We ran r2SCAN meta-GGA on Pd1 Pt1 Ti1 Zn1 [I-4m2, tetragonal] and found that its Pd–Zn nearest-neighbor distance is 2.71 angstrom, its Ti–Pd nearest-neighbor distance is 2.71 angstrom and its Ti–Pt nearest-neighbor distance is 2.71 angstrom. When C<sub>11</sub>H<sub>21</sub>NO<sub>4</sub> [P2<sub>1</sub>, monoclinic] is calculated with r2SCAN+rVV10, the H–O nearest-neighbor distance is 0.98 angstrom, the C–H nearest-neighbor distance is 1.09 angstrom, the C–O nearest-neighbor distance is 1.23 angstrom and the C–N nearest-neighbor distance is 1.36 angstrom. We ran r2SCAN+U on BiCu2RuO6 [C2/c] and found that its Cu–O nearest-neighbor distance is 1.89 angstrom, its Ru–O nearest-neighbor distance is 1.92 angstrom and its Bi–O nearest-neighbor distance is 2.13 angstrom. When CuVCl4 [P2/m] is calculated with r2SCAN+U+rVV10, the Cu–Cl nearest-neighbor distance is 2.38 angstrom and the V–Cl nearest-neighbor distance is 2.43 angstrom. We ran r2SCAN meta-GGA on Y5CS5 [C2/m] and found that its Y–C nearest-neighbor distance is 2.52 angstrom and its Y–S nearest-neighbor distance is 2.66 angstrom. When Mn3 O6 Zn1 [P2<sub>1</sub>/c, monoclinic] is calculated with r2SCAN+U, the Mn–O nearest-neighbor distance is 1.85 angstrom and the Zn–O nearest-neighbor distance is 1.86 angstrom. When Bi3 Se2 Te2 [C2/m, monoclinic] is calculated with r2SCAN+rVV10, the Bi–Se nearest-neighbor distance is 2.86 angstrom and the Bi–Te nearest-neighbor distance is 3.11 angstrom. We ran r2SCAN meta-GGA on Li6AsP [P-6m2] and found that its Li–As nearest-neighbor distance is 2.48 angstrom, its Li–P nearest-neighbor distance is 2.48 angstrom and its NN Li–Li separation is 2.49 angstrom. When La3 Pd2 Si3 [Cmcm, orthorhombic] is calculated with r2SCAN meta-GGA, the NN Si–Si separation is 2.36 angstrom, the Pd–Si nearest-neighbor distance is 2.51 angstrom, the La–Pd nearest-neighbor distance is 3.09 angstrom and the La–Si nearest-neighbor distance is 3.12 angstrom. We ran r2SCAN+rVV10 on Fr1 Pu1 Sc1 Se5 [Cmcm, orthorhombic] and found that its NN Se–Se separation is 2.35 angstrom, its Sc–Se nearest-neighbor distance is 2.69 angstrom, its Pu–Se nearest-neighbor distance is 2.89 angstrom and its Fr–Se nearest-neighbor distance is 3.66 angstrom. We ran r2SCAN+rVV10 on At2 Ce2 Sn1 [R-3m, rhombohedral] and found that its Ce–Sn nearest-neighbor distance is 3.19 angstrom and its Ce–At nearest-neighbor distance is 3.37 angstrom. We ran r2SCAN meta-GGA on Ag2 Ba2 Mg3 [C2/m, monoclinic] and found that its Mg–Ag nearest-neighbor distance is 2.89 angstrom and its Ba–Ag nearest-neighbor distance is 3.36 angstrom. We ran r2SCAN meta-GGA on Rb3Y3PuO8 [R-3m] and found that its Pu–O nearest-neighbor distance is 2.24 angstrom, its Y–O nearest-neighbor distance is 2.30 angstrom and its Rb–O nearest-neighbor distance is 2.96 angstrom. When Ac1 Br8 Na1 Sn2 [P2/m, monoclinic] is calculated with r2SCAN+rVV10, the Sn–Br nearest-neighbor distance is 2.87 angstrom, the Na–Br nearest-neighbor distance is 2.92 angstrom and the Ac–Br nearest-neighbor distance is 3.03 angstrom. We ran r2SCAN meta-GGA on Ga2 Hf1 Ni1 [I4mm, tetragonal] and found that its Ni–Ga nearest-neighbor distance is 2.41 angstrom, its Hf–Ni nearest-neighbor distance is 2.65 angstrom and its Hf–Ga nearest-neighbor distance is 2.79 angstrom. We ran r2SCAN+U on Br8 Ca1 K1 Pu2 [P2/m, monoclinic] and found that its Ca–Br nearest-neighbor distance is 2.87 angstrom, its Pu–Br nearest-neighbor distance is 2.94 angstrom and its K–Br nearest-neighbor distance is 3.20 angstrom.